DFT results

trigonal Mn$_4$Cs$_3$Sb$_2$Cl$_{17}$ in #164; r2SCAN+U+rVV10 (remark: the magnetic order is undecided); largest atomic magnetic moment: 4.51 μ_B; saturation magnetic polarisation J$_s$: 0.33 T; energy gain of the FM state over the most stable alternative spin configuration: 0.0 meV per magnetic atom
tetragonal RuK$_2$SbO$_6$ in #123; r²SCAN; largest atomic magnetic moment: 1.31 μ_B; saturation magnetic polarisation J$_s$: 0.00 T; magnitude of the spin polarization at the Fermi level: 0.0 %; energy gain of the FM state over the most stable alternative spin configuration: -206.7 meV per magnetic atom